Computed values

CuInZrTe3 [P21/m]
functional: r²SCAN+rVV10 shifted to the HSE06 gap
refractive index at 589 nm (at 7° from c): 4.54
refractive index at 589 nm (along b): 4.17
refractive index at 589 nm (nearly perpendicular to the bc plane): 4.53

NaGaTe2 [I4/mcm]
functional: r²SCAN+rVV10 shifted to the HSE06 gap
refractive index at 589 nm (across c): 3.31
refractive index at 589 nm (along c): 3.68

CsCeSeS [P-6m2]
functional: r²SCAN+rVV10 shifted to the HSE06 gap
refractive index at 589 nm (across c): 2.13
refractive index at 589 nm (along c): 2.05

lithia (Li2O) [P42/mnm]
functional: r²SCAN shifted to the HSE06 gap
refractive index at 589 nm (across c): 1.69
refractive index at 589 nm (along c): 1.56
measured: Li2O (cubic, Fm-3m): refractive index 1.644 (at 589 nm, 298 K)

GdTmH2Cl4 [P-6m2]
functional: r²SCAN+rVV10 shifted to the HSE06 gap
refractive index at 589 nm (across c): 1.98
refractive index at 589 nm (along c): 1.87

C6H14N2O10 [P-1]
functional: r²SCAN+rVV10 shifted to the HSE06 gap
refractive index at 589 nm (at 38° from b): 1.54
refractive index at 589 nm (at 42° from c): 1.62
refractive index at 589 nm (at 35° from a): 1.73

Bi3O5 [P-1]
functional: r²SCAN shifted to the HSE06 gap
refractive index at 589 nm (nearly perpendicular to the ac plane): 2.43
refractive index at 589 nm (at 26° from a): 2.48
refractive index at 589 nm (at 25° from c): 2.86

Na2(H2SeO3)(SeO4)·H2O [Cmc21]
functional: r²SCAN shifted to the HSE06 gap
refractive index at 589 nm (along a): 1.66
refractive index at 589 nm (along b): 1.68
refractive index at 589 nm (along c): 1.63

Rb3Ce3PaTe8 [R-3m]
functional: r²SCAN+rVV10 shifted to the HSE06 gap
refractive index at 589 nm (across c): 2.53
refractive index at 589 nm (along c): 2.27

MgGa2TeSe6 [C2/c]
functional: r²SCAN+rVV10 shifted to the HSE06 gap
refractive index at 589 nm (at 28° from a): 3.71
refractive index at 589 nm (along b): 3.75
refractive index at 589 nm (at 13° from c): 4.16

Sr3Ca5Mn7TiO24 [Cm]
functional: r²SCAN+U shifted to the HSE06 gap
refractive index at 589 nm (nearly perpendicular to the bc plane): 2.82
refractive index at 589 nm (along b): 2.82
refractive index at 589 nm (at 4° from c): 2.87

ScHCl2 [P63/mmc]
functional: r²SCAN+rVV10 shifted to the HSE06 gap
refractive index at 589 nm (across c): 2.24
refractive index at 589 nm (along c): 2.04

Rb3AcBi2S6 [C2/m]
functional: r²SCAN shifted to the HSE06 gap + SOC
refractive index at 589 nm (perpendicular to the ab plane): 2.66
refractive index at 589 nm (along b): 2.97
refractive index at 589 nm (along a): 2.98

C6H18MnN4Se3Sn [P-1]
functional: r²SCAN+rVV10 shifted to the HSE06 gap
refractive index at 589 nm (at 42° from a): 2.00
refractive index at 589 nm (at 34° from c): 2.09
refractive index at 589 nm (at 52° from a): 2.12

LuSAt [Pmmn]
functional: r²SCAN shifted to the HSE06 gap + SOC
refractive index at 589 nm (along a): 2.68
refractive index at 589 nm (along b): 2.40
refractive index at 589 nm (along c): 2.46

CuFeBr3Cl [P1]
functional: r²SCAN+U+rVV10 shifted to the HSE06 gap
refractive index at 589 nm (at 14° from b): 3.04
refractive index at 589 nm (at 16° from a): 3.05
refractive index at 589 nm (nearly perpendicular to the ab plane): 3.76

SrCaY4S8 [R3m]
functional: r²SCAN+rVV10 shifted to the HSE06 gap
refractive index at 589 nm (across c): 2.28
refractive index at 589 nm (along c): 2.24

ScUCl6 [C2/m]
functional: r²SCAN+rVV10 shifted to the HSE06 gap
refractive index at 589 nm (at 3° from b): 1.91
refractive index at 589 nm (at 36° from c): 2.71
refractive index at 589 nm (at 19° from a): 2.78

Tl3Er2YSe6 [C2/m]
functional: r²SCAN+rVV10 shifted to the HSE06 gap
refractive index at 589 nm (along a): 2.93
refractive index at 589 nm (along b): 2.93
refractive index at 589 nm (perpendicular to the ab plane): 3.07

ReSbO2F8 [P21/c]
functional: r²SCAN+rVV10 shifted to the HSE06 gap
refractive index at 589 nm (nearly perpendicular to the bc plane): 1.65
refractive index at 589 nm (at 3° from c): 1.69
refractive index at 589 nm (along b): 1.77

Sr2CoCmO6 [P-1]
functional: r²SCAN+U shifted to the HSE06 gap
refractive index at 589 nm (at 45° from b): 2.35
refractive index at 589 nm (nearly perpendicular to the bc plane): 3.16
refractive index at 589 nm (at 45° from c): 4.42

CsPa2Br8 [P-1]
functional: r²SCAN+rVV10 shifted to the HSE06 gap
refractive index at 589 nm (at 34° from b): 1.88
refractive index at 589 nm (at 5° from c): 1.92
refractive index at 589 nm (at 49° from a): 2.25

TlAsF6 [R-3]
functional: r²SCAN shifted to the HSE06 gap
refractive index at 589 nm (across c): 1.59
refractive index at 589 nm (along c): 1.60

TlBiTeSe [R3m]
functional: r²SCAN+rVV10 shifted to the HSE06 gap
refractive index at 589 nm (across c): 6.39
refractive index at 589 nm (along c): 6.17

LaBiF6 [Amm2]
functional: r²SCAN shifted to the HSE06 gap + SOC
refractive index at 589 nm (along a): 1.78
refractive index at 589 nm (along b): 1.79
refractive index at 589 nm (along c): 1.75

C6H17Cl2N3O5Pt [P-1]
functional: r²SCAN+rVV10 shifted to the HSE06 gap
refractive index at 589 nm (at 34° from b): 1.71
refractive index at 589 nm (at 27° from c): 1.77
refractive index at 589 nm (at 26° from a): 1.81

RbBa2Cr2Cl11 [I4/mmm]
functional: r²SCAN+U+rVV10 shifted to the HSE06 gap
refractive index at 589 nm (across c): 1.84
refractive index at 589 nm (along c): 1.85

Ba(OH)I·4H2O [P-1]
functional: r²SCAN+rVV10 shifted to the HSE06 gap
refractive index at 589 nm (at 36° from a): 1.68
refractive index at 589 nm (perpendicular to the ab plane): 1.68
refractive index at 589 nm (at 36° from b): 1.70

MnGaNbO6 [P42nm]
functional: r²SCAN+U shifted to the HSE06 gap
refractive index at 589 nm (across c): 2.49
refractive index at 589 nm (along c): 2.63

In2SiSeS2 [P-1]
functional: r²SCAN+rVV10 shifted to the HSE06 gap
refractive index at 589 nm (at 38° from a): 3.26
refractive index at 589 nm (at 26° from c): 3.72
refractive index at 589 nm (at 50° from b): 4.14

P2TeO6F2 [P-3]
functional: r²SCAN+rVV10 shifted to the HSE06 gap
refractive index at 589 nm (across c): 1.83
refractive index at 589 nm (along c): 1.76

BaMg2As2 [Pnma]
functional: r²SCAN+rVV10 shifted to the HSE06 gap
refractive index at 589 nm (along a): 3.35
refractive index at 589 nm (along b): 3.29
refractive index at 589 nm (along c): 3.36